3R-AgInO2, uniaxial strain ε = +1% along [11-20] by SOGGA → lowest q = 0 optical phonon frequency ν_opt (minus sign if imaginary) 83.53 cm⁻¹
Ti4Al3 in P6/mmm, hexagonal by EAM (force field) (remark: doubtful: it relaxed to a cell whose proportions differ from the given one's by over 8%) → lowest q = 0 optical phonon frequency ν_opt (minus sign if imaginary) 141.6 cm⁻¹
B2NP in Pmn21 by DFT (PBEsol) → lowest q = 0 optical phonon frequency ν_opt (minus sign if imaginary) 208.0 cm⁻¹, average lattice thermal conductivity at 300 K 79.45 W/(m·K), average lattice thermal conductivity of the isotopically pure crystal at 300 K 84.42 W/(m·K)
MoIr2Al in P4/mmm, on the lattice of MoNi2Al by r2SCAN meta-GGA → lowest q = 0 optical phonon frequency ν_opt (minus sign if imaginary) 143.8 cm⁻¹
Sr2CrNbO6 in C2/m, monoclinic, +3% strain along the [010] axis, no transverse cell relaxation by DFT (PBEsol) (remark: not the ground state) → lowest q = 0 optical phonon frequency ν_opt (minus sign if imaginary) -37.95 cm⁻¹
Sc2In2BN5 in R3m, rhombohedral by PET-OMat-S (machine-learned potential) → lowest q = 0 optical phonon frequency ν_opt (minus sign if imaginary) -570.2 cm⁻¹
PbSn4Te5 in R-3m, rhombohedral by DFT (PBEsol) → lowest q = 0 optical phonon frequency ν_opt (minus sign if imaginary) 26.68 cm⁻¹
In4As2NP in Cm, monoclinic, +3% strain along the [001] axis, no transverse cell relaxation by MACE-MPA-0 (machine-learned potential) → lowest q = 0 optical phonon frequency ν_opt (minus sign if imaginary) 47.68 cm⁻¹
Sc2S3 in Immm, orthorhombic, at the lattice parameters of Sc2Se3 by DFT-LDA → lowest q = 0 optical phonon frequency ν_opt (minus sign if imaginary) 103.2 cm⁻¹
A15 V3Pd by PET-OMAD-S (machine-learned potential) → lowest q = 0 optical phonon frequency ν_opt (minus sign if imaginary) 130.2 cm⁻¹
CaSn2Te3 in P-3m1, trigonal by MACE-MPA-0 (machine-learned potential) → lowest q = 0 optical phonon frequency ν_opt (minus sign if imaginary) 30.63 cm⁻¹
ordered PtSi0.75Ge0.25 in Pm, monoclinic, uniaxial strain ε = -2% along [001] by PET-MAD-S 1.6 (machine-learned potential) → lowest q = 0 optical phonon frequency ν_opt (minus sign if imaginary) -32.98 cm⁻¹
Cd2AsI in I-42d, tetragonal, at p = 2 GPa by DFT (PBEsol) → lowest q = 0 optical phonon frequency ν_opt (minus sign if imaginary) 20.45 cm⁻¹
Al2SSe2 in Cc, monoclinic, at the lattice parameters of Ga2SSe2 by DFT (PBEsol) → lowest q = 0 optical phonon frequency ν_opt (minus sign if imaginary) 66.38 cm⁻¹, average high-frequency dielectric constant 5.832, isotropically averaged refractive index n(λ → ∞) 2.415
LiCuSe in F-43m, cubic by PET-OMat-S (machine-learned potential) → lowest q = 0 optical phonon frequency ν_opt (minus sign if imaginary) 112.5 cm⁻¹
ordered Mo0.25W0.75 in Immm, orthorhombic, at the lattice parameters of TaW3 by r2SCAN meta-GGA → lowest q = 0 optical phonon frequency ν_opt (minus sign if imaginary) 120.0 cm⁻¹
Al2SiS in I-42d, tetragonal by PET-MAD-S 1.6 (machine-learned potential) → lowest q = 0 optical phonon frequency ν_opt (minus sign if imaginary) 120.0 cm⁻¹, average lattice thermal conductivity at 300 K 26.45 W/(m·K), κL perpendicular to c at 300 K 26.90 W/(m·K), c-axis phonon thermal conductivity κph at T = 300 K 25.56 W/(m·K), average lattice thermal conductivity of the isotopically pure crystal at 300 K 26.68 W/(m·K)
Ba2LaTaO6 in R-3, rhombohedral, -2.4% equibiaxial strain in (10-10) by MACE-MPA-0 (machine-learned potential) → lowest q = 0 optical phonon frequency ν_opt (minus sign if imaginary) 72.69 cm⁻¹
Y3Sc2InN6 in P4/mmm, tetragonal by DFT (PBEsol) → lowest q = 0 optical phonon frequency ν_opt (minus sign if imaginary) -173.9 cm⁻¹
Ti4NiAg in P4/mmm, tetragonal, at the lattice parameters of Ti4NiCu by EAM (force field) (remark: doubtful: it relaxed to a cell whose proportions differ from the given one's by over 8%) → lowest q = 0 optical phonon frequency ν_opt (minus sign if imaginary) 114.8 cm⁻¹
Ti3AuN2 in P63/mmc, hexagonal by MACE-MPA-0 (machine-learned potential) → lowest q = 0 optical phonon frequency ν_opt (minus sign if imaginary) 42.91 cm⁻¹
Pt3Pd3Ag3In2Ga in Cmm2, orthorhombic by DFT (PBEsol) → lowest q = 0 optical phonon frequency ν_opt (minus sign if imaginary) 72.07 cm⁻¹
half-Heusler MgPtSb in F-43m, cubic, +1% equibiaxial strain in (110) by r2SCAN meta-GGA → lowest q = 0 optical phonon frequency ν_opt (minus sign if imaginary) 128.7 cm⁻¹
W2CrFe in Fm-3m by HSE06 hybrid DFT → lowest q = 0 optical phonon frequency ν_opt (minus sign if imaginary) 156.8 cm⁻¹